## trigonal TiV2Ag2Se6 (P-31m, trigonal)
PBEsol+DMFT results
largest long-lived d-shell local moment in the paramagnetic state: 1.953 μB
maximum instantaneous local moment of a d shell: 2.456 μB
quasi-particle mass in units of the bare band mass: 3.635

## monoclinic Hf2K2O5 (C2/m, monoclinic)
TPSS results
electron effective mass: 0.51 m_e

## orthorhombic MoTa2O8 (Cmm2, orthorhombic), +2.25% shear strain between [010] and [001]
DFT (PBEsol) results
remark: doubtful: the cells may differ in a second way, such as a distortion that only some of them made, so their differences needn't come from the stated change
calculated bandgap: 1.27 eV

## trigonal Sn2CaTe3 (P-3m1, trigonal), -2% biaxial strain in the (0001) plane
PET-OMat-S (machine-learned potential) results
elastic strain energy: 4.662 meV/atom
average of the two in-plane principal stresses (tension taken as positive): -1.138 GPa

## coesite (SiO2), +1.6% biaxial strain in the (010) plane
DFT (PBEsol) results
directional harmonic mean hole mass ⟨1/m_h*⟩⁻¹: 4.178 m_e
elastic strain energy: 3.750 meV/atom
average of the two in-plane principal stresses (tension taken as positive): 3.576 GPa

## triclinic CH3N3O2Se (P-1, triclinic), on the lattice of CH3N3O2S
DFT-LDA results
remark: doubtful
directional harmonic mean hole mass ⟨1/m_h*⟩⁻¹: 3.964 m_e

## trigonal ZnNi3Mn2 (P-3m1, trigonal)
PET-OMat-S (machine-learned potential) results
E_form: -0.14 eV per atom

## trigonal HfSn3S3Se5 (P3m1, trigonal), +1% biaxial strain in the (0001) plane
r2SCAN+rVV10 results
atomic volume: 25.2 Å³/atom

## cubic Sc4ZnMnSe8 (F-43m, cubic)
r2SCAN meta-GGA results
electron effective mass: 0.24 m_e

## AgF, two-dimensional (2D) nanosheet
r2SCAN meta-GGA results
electron affinity: 5.43 eV

## tetragonal Ni9FeNb2 (P4/mmm, tetragonal)
SOGGA results
remark: doubtful: it includes the strain energy of another functional's geometry
E_form: -0.18 eV per atom

## orthorhombic AlCo2Nd2 (Immm, orthorhombic), at 5 GPa
DFT (PBEsol) results
electronic DOS in a window of about ±0.2 eV centered on the Fermi energy: 2.830 states/eV per atom
near-E_F spin polarization: 75.89 %
max. atomic spin moment m_s: 2.984 μB

## tetragonal AgLaO (P4/nmm, tetragonal)
WC results
atomic volume: 20.5 Å³/atom

## cubic RuBe4Ge (F-43m, cubic)
PBEsol+DMFT results
largest long-lived d-shell local moment in the paramagnetic state: 0.000 μB
maximum instantaneous local moment of a d shell: 1.314 μB
quasi-particle mass in units of the bare band mass: 1.021

## La4Cu4O4SSe3 (P4mm), +1.6% uniaxial strain along [110]
DFT (PBEsol) results
directional harmonic mean hole mass ⟨1/m_h*⟩⁻¹: 0.587 m_e
elastic strain energy: 1.828 meV/atom
axial stress under uniaxial loading (tensile positive): 2.190 GPa

## rhombohedral Hf5C3P2 (R-3m, rhombohedral)
HSE06 hybrid DFT results
E_form: -1.21 eV per atom

## cubic ZnSe2 (Fm-3m, cubic)
DFT (PBEsol) results
atomic volume: 20.7 Å³/atom

## Mg3La2O6 (R3m)
HSEsol results
calculated minimum direct band gap: 2.302 eV
directional harmonic mean hole mass ⟨1/m_h*⟩⁻¹: 2.461 m_e

## monoclinic C6HI2N3O6 (C2, monoclinic)
HSE06+D3 results
calculated bandgap: 3.05 eV

## Sr2CuZn2Sb3 (P63/mmc), at 1.5 GPa
HSE12 results
calculated bandgap: 0.36 eV

## trigonal PtNiCa2O6 (P-3m1, trigonal)
DFT (PBEsol) results
electron effective mass: 1.10 m_e

## rhombohedral AlGa6AsSb6 (R3m, rhombohedral)
DFT (PBEsol) results
atomic volume: 27.8 Å³/atom

## PbZn3SSe3 (Pmm2), +1.5% uniaxial strain along [010]
PET-MAD-S 1.6 (machine-learned potential) results
atomic volume: 25.2 Å³/atom

## monoclinic Ga6InP4Sb3 (Cm, monoclinic)
r2SCAN meta-GGA results
median optical transition energy E_med: 3.825 eV

## hexagonal Pb2Rh3Ba (P6/mmm, hexagonal)
PET-OMAD-S (machine-learned potential) results
atomic volume: 21.8 Å³/atom

## trigonal ordered PbSe0.5Te0.5 (P-3m1, trigonal)
DFT (PBEsol) results
atomic volume: 38.2 Å³/atom

## trigonal Pt3SeS3Te2 (P3m1, trigonal), P3m1 order with 33% unlike pairs
HSE06+D3(BJ) results
calculated bandgap: 0.00 eV

## orthorhombic CuNiCoTi (Pmmm, orthorhombic)
r2SCAN meta-GGA results
electronic DOS in a window of about ±0.2 eV centered on the Fermi energy: 0.224 states/eV per atom
mean Fermi velocity ⟨v_F⟩: 3.145 10⁵ m/s
Voigt–Reuss–Hill shear modulus: 98.63 GPa
polycrystalline Young's modulus (Hill): 254.5 GPa
polycrystalline Poisson's ratio ν (Hill average): 0.290
longitudinal wave velocity of the polycrystalline aggregate: 6.382 km/s

## Ga7P4Sb3 (R3m)
r2SCAN meta-GGA results
atomic volume: 23.8 Å³/atom

## Sc4RhAu2Ga (R-3m)
MACE-MPA-0 (machine-learned potential) results
remark: without LO-TO splitting
maximum zone-center phonon frequency (no LO-TO splitting): 202 cm^-1

## orthorhombic PbSnGe2 (Pmn21, orthorhombic)
DFT (PBEsol) results
electronic DOS in a window of about ±0.4 eV centered on the Fermi energy: 0.152 states/eV per atom
energy difference ΔE with respect to the Pmc21 ordered configuration: 0.779 meV/atom

## α-SnSe (Pnma, orthorhombic), +3.6% shear strain between [100] and [010]
r2SCAN+rVV10 results
mean nearest-neighbour distance: 2.754 angstrom
distance from selenium to the closest atom in its first coordination shell: 2.754 angstrom
maximum first-shell Se–neighbour separation r_max: 2.777 angstrom